Calculated properties

* CsBrF₆ (space group R-3m): AM05 calculated smallest direct gap 3.782 eV